Simulation summary

Formula & Symmetry & System & Theory & Remark & Surface energy [J m-2] & observed \\
\hline
orthorhombic TiTaSi$_2$ (100) surface & Immm, no. 71 & 5.4 Å film & PBE & - & 2.0 & - \\
orthorhombic Mo$_2$C (dimolybdenum carbide) & Pbcn, no. 60 & (010)-oriented surface, 6.1 Å film & PBE & - & 3.0 & - \\
CdHgS2 & R3m & (11-20) surface, 8.3 Å film & PBEsol & - & 0.3 & - \\
rock-salt PbS & Fm-3m & (001) surface, 8.8 Å film & PBEsol & - & 0.3 & - \\
orthorhombic ordered In$_{0.5}$Sc$_{0.5}$N (010) surface & Pna2$_1$, no. 33 & 10.6 Å film & PET-MAD-S 1.6+D3(BJ) (machine-learned potential) & - & 1.8 & - \\
anti-Ruddlesden–Popper Ca4As2O & I4/mmm & (100) surface, 6.7 Å film & PET-MAD-S 1.6 (machine-learned potential) & - & 1.1 & - \\
rhombohedral InGaNAs (11-20) surface & R3m, no. 160 & 7.2 Å film & r2SCAN & - & -0.1 & - \\
zinc-blende InSb & F-43m & (110) surface, 9.3 Å film & revTPSS & doubtful: it includes the strain energy of another functional's geometry & 0.4 & - \\
B-phase vanadium dioxide (100) surface & - & 5.7 Å film & MACE-MPA-0 (machine-learned potential) & - & 0.4 & - \\
orthorhombic IrPtGe$_2$ (100) surface & Pmn2$_1$, no. 31 & 7.4 Å film & PBEsol & - & 1.8 & - \\
tetragonal ordered In$_{0.8}$Al$_{0.2}$P$_{0.8}$Sb$_{0.2}$ (100) surface & I-4, no. 82 & 18.7 Å film & MACE-MPA-0 (machine-learned potential) & - & 0.7 & - \\
trigonal Ag$_2$CuAl (11-20) surface & P3m1, no. 156 & 8.5 Å film & PBEsol & - & 1.3 & - \\
Cr2VAs2I2 & C2/m & (001) surface, 18.4 Å film & PBEsol & - & 0.1 & - \\
MgSb2 & P21/m & (010) surface, 10.1 Å film & PET-MAD-S 1.6 (machine-learned potential) & - & 0.4 & - \\
orthorhombic HfPtGe$_2$ (100) surface & Pmn2$_1$, no. 31 & 7.6 Å film & PBE & doubtful: it includes the strain energy of another functional's geometry & 1.3 & - \\
zinc-blende ZnSe & F-43m & (110) surface, 11.9 Å film & PET-OMat-S (machine-learned potential) & - & 0.3 & surface energy 0.6 J/m² ((110) face, fracture energy, fracture experiments) \\
monoclinic ordered Ga$_{0.5}$Al$_{0.5}$Sb (010) surface & Cm, no. 8 & 5.6 Å film & LDA & doubtful: it includes the strain energy of another functional's geometry & 0.4 & - \\
VTaO4 & Cmmm & (010) surface, 13.5 Å film & PBE & - & 0.5 & - \\
WMo2Si6 & C222 & (001) surface, 6.6 Å film & revPBE & doubtful: it includes the strain energy of another functional's geometry & 1.9 & - \\
monoclinic ordered Ta$_{0.5}$Nb$_{0.5}$P (010) surface & Cm, no. 8 & 6.6 Å film & r2SCAN & doubtful: it includes the strain energy of another functional's geometry & 2.8 & - \\
tetragonal ZrGeTe (100) surface & P4/nmm, no. 129 & 3.9 Å film & PBEsol & - & 0.9 & - \\
Ag (silver) & - & (110)-oriented surface, 4.2 Å film & SCC-DFTB (tight binding) & - & 1.3 & Ag (Fm-3m): mean surface energy 1.14 J/m² \\
hexagonal LiPt$_2$Sn (10-10) surface & P6$_3$/mmc, no. 194 & 7.8 Å film & SevenNet-0 (machine-learned potential) & - & 1.0 & - \\
Ga2Al3As5 & Imm2 & (100) surface, 6.1 Å film & PBE & - & 0.7 & - \\
cubic CoN (cobalt mononitride) & F-43m, no. 216 & (110)-oriented surface, 4.5 Å film & PBE & - & 1.2 & - \\
Au & Fm-3m & (111) surface, 11.8 Å film & EAM (force field) & - & 1.2 & Au (fcc, Fm-3m): mean surface energy 1.4 J/m² (solid surface tension) \\
RuNiAl2 & P4/mmm & (110) surface, 10.5 Å film & PBEsol & - & 2.2 & - \\
MoWN2 & P-6m2 & (11-20) surface, 4.3 Å film & PET-MAD-S 1.6 (machine-learned potential) & - & 2.3 & - \\
orthorhombic PtNiSi$_2$ (010) surface & Pmc2$_1$, no. 26 & 17.6 Å film & PBE & - & 2.0 & - \\
rhombohedral ordered TlCl$_{0.5}$Br$_{0.5}$ (11-20) surface & R-3m, no. 166 & 4.5 Å film & PBEsol & - & 0.1 & - \\
monoclinic Ti$_2$CoPtSi$_2$ (010) surface & P2$_1$/m, no. 11 & 7.4 Å film & PBEsol & - & 2.7 & - \\
trigonal TaNbN (11-20) surface & P3m1, no. 156 & 7.8 Å film & BLYP & doubtful: it includes the strain energy of another functional's geometry & 2.2 & - \\